Calculations on YSc4Se5 [Immm] with r²SCAN yield a nearest neighbours (Sc–Se) of 2.72 Å and a nearest neighbours (Y–Se) of 2.77 Å.
With r²SCAN, we obtain for SrNiPdZn [R3m] a nearest neighbours (Ni–Zn) of 2.49 Å, a nearest neighbours (Pd–Zn) of 2.52 Å and a nearest neighbours (Sr–Ni) of 2.92 Å.
With r2SCAN+U, we obtain for Tl2SrFe3F12 [C2/m] a nearest neighbours (Fe–F) of 1.91 Å, a nearest neighbours (Tl–F) of 2.53 Å and a nearest neighbours (Sr–F) of 2.54 Å.
With r²SCAN, we obtain for Pb6(BAs4O16)(AsO4) [P-4] a nearest neighbours (B–O) of 1.47 Å, a nearest neighbours (As–O) of 1.66 Å and a nearest neighbours (Pb–O) of 2.41 Å.
Calculations on thallous triiodide [Pnma] with r2SCAN+rVV10 yield a nearest neighbours (I–I) of 2.86 Å and a nearest neighbours (Tl–I) of 3.56 Å.
Calculations on NiBi4 [P4/nbm] with r2SCAN+rVV10 yield a nearest neighbours (Ni–Bi) of 2.84 Å.
With r2SCAN+rVV10, we obtain for KMo3Te3 [P63/m] a nearest neighbours (Mo–Mo) of 2.64 Å, a nearest neighbours (Mo–Te) of 2.82 Å and a nearest neighbours (K–Te) of 3.59 Å.
Calculations on ordered Sr2CuW0.2Mo0.8O6 [C2/m] with r²SCAN yield a nearest neighbours (Mo–O) of 1.91 Å, a nearest neighbours (W–O) of 1.92 Å, a nearest neighbours (Cu–O) of 1.95 Å and a nearest neighbours (Sr–O) of 2.63 Å.
With r2SCAN+rVV10, we obtain for C10H13N3O3 [P-1] a nearest neighbours (H–N) of 1.02 Å, a nearest neighbours (C–H) of 1.08 Å, a nearest neighbours (C–O) of 1.24 Å, a nearest neighbours (O–N) of 1.25 Å and a nearest neighbours (C–N) of 1.34 Å.
Calculations on RbKSrH4 [I4mm] with r2SCAN+rVV10 yield a nearest neighbours (Sr–H) of 2.34 Å, a nearest neighbours (K–H) of 2.68 Å and a nearest neighbours (Rb–H) of 2.73 Å.
With r²SCAN, we obtain for MgPtZn3 [P21/m] a nearest neighbours (Zn–Zn) of 2.47 Å, a nearest neighbours (Pt–Zn) of 2.49 Å and a nearest neighbours (Mg–Pt) of 2.73 Å.
Calculations on NaIn2TiBr6 [P-1] with r2SCAN+U+rVV10 yield a nearest neighbours (Ti–Br) of 2.54 Å, a nearest neighbours (Na–Br) of 2.84 Å and a nearest neighbours (In–Br) of 3.23 Å.
Calculations on tritin tetraoxide [P42/mbc] with r²SCAN yield a nearest neighbours (Sn–O) of 2.07 Å.
With r²SCAN, we obtain for CuAl [I41/amd] a nearest neighbours (Cu–Al) of 2.61 Å.
With r²SCAN, we obtain for Ba14SrMg [Amm2] a nearest neighbours (Ba–Mg) of 4.10 Å, a nearest neighbours (Ba–Sr) of 4.20 Å and a nearest neighbours (Ba–Ba) of 4.26 Å.
With r2SCAN+rVV10, we obtain for Fr2TlLaCl6 [Fm-3m] a nearest neighbours (La–Cl) of 2.76 Å, a nearest neighbours (Tl–Cl) of 3.02 Å and a nearest neighbours (Fr–Cl) of 4.08 Å.
With r²SCAN, we obtain for Hf3PdC [Cmcm] a nearest neighbours (Hf–C) of 2.27 Å and a nearest neighbours (Hf–Pd) of 2.77 Å.
Calculations on barium tin tetrafluoride [R-3m] with r²SCAN yield a nearest neighbours (Sn–F) of 2.48 Å and a nearest neighbours (Ba–F) of 2.64 Å.
Calculations on Ta6W5Ga [Immm] with r²SCAN yield a nearest neighbours (Ta–W) of 2.76 Å and a nearest neighbours (Ta–Ga) of 2.81 Å.
With r2SCAN+U+rVV10, we obtain for K3NaVCl6 [R-3c] a nearest neighbours (V–Cl) of 2.51 Å, a nearest neighbours (Na–Cl) of 2.79 Å and a nearest neighbours (K–Cl) of 3.14 Å.
Calculations on ordered SrIn0.5Ga1.5Al2 [P-4m2] with r²SCAN yield a nearest neighbours (Ga–Al) of 2.54 Å, a nearest neighbours (In–Al) of 2.72 Å and a nearest neighbours (Sr–Al) of 3.42 Å.
With r²SCAN, we obtain for LaBiO4 [I41/a] a nearest neighbours (Bi–O) of 2.02 Å and a nearest neighbours (La–O) of 2.48 Å.
Calculations on Ca2IrCu [P4/mmm] with r²SCAN yield a nearest neighbours (Ca–Ir) of 2.93 Å and a nearest neighbours (Ca–Cu) of 3.07 Å.
Calculations on bromine mononitrate [P212121] with r2SCAN+rVV10 yield a nearest neighbours (N–O) of 1.19 Å and a nearest neighbours (Br–O) of 1.94 Å.
With r²SCAN, we obtain for Mg2Ir3In [Cmmm] a nearest neighbours (Mg–Ir) of 2.68 Å and a nearest neighbours (Ir–In) of 2.72 Å.
With r²SCAN, we obtain for RbTlSbF5 [Cmcm] a nearest neighbours (Sb–F) of 1.96 Å, a nearest neighbours (Rb–F) of 2.77 Å and a nearest neighbours (Tl–F) of 2.87 Å.
With r²SCAN, we obtain for Pd4CuZn8 [Pmm2] a nearest neighbours (Cu–Zn) of 2.34 Å, a nearest neighbours (Zn–Zn) of 2.55 Å and a nearest neighbours (Pd–Zn) of 2.56 Å.
With r2SCAN+U, we obtain for Ni3Fe2V(PO4)6 [R3] a nearest neighbours (P–O) of 1.48 Å, a nearest neighbours (V–O) of 1.77 Å, a nearest neighbours (Ni–O) of 1.93 Å and a nearest neighbours (Fe–O) of 2.03 Å.
Calculations on La7PtCl12 [R-3] with r2SCAN+rVV10 yield a nearest neighbours (La–Cl) of 2.86 Å and a nearest neighbours (La–Pt) of 2.86 Å.
With r²SCAN, we obtain for Fe5Pt [P4/mmm] a nearest neighbours (Fe–Fe) of 2.47 Å and a nearest neighbours (Fe–Pt) of 2.64 Å.
With r2SCAN+rVV10, we obtain for C14H13BrCl2N2O2PtS [P-1] a nearest neighbours (H–C) of 1.08 Å, a nearest neighbours (N–C) of 1.31 Å, a nearest neighbours (C–O) of 1.34 Å, a nearest neighbours (O–S) of 1.48 Å, a nearest neighbours (C–Br) of 1.91 Å and a nearest neighbours (N–Pt) of 2.06 Å.
With r2SCAN+U, we obtain for Li6CoBr6Cl2 [R-3m] a nearest neighbours (Co–Br) of 2.61 Å, a nearest neighbours (Li–Br) of 2.68 Å and a nearest neighbours (Li–Cl) of 2.68 Å.